| formula | space group | system | method | remark | classical activation energy for hole capture at charge 0, from the CC diagram [eV] |
|---|---|---|---|---|---|
| monoclinic HfO2 | P2_1/c, No. 14 | Ir at an interstitial site (Ir_{i}), total magnetic moment 0 μB for q = +1 and 1 μB for q = 0 | HSE06 | one charge is never the lowest (negative U); the carrier changes its orbital on the way; the host also self-traps holes; such barriers missed their lab check, and real ones can be far lower | 2.34 |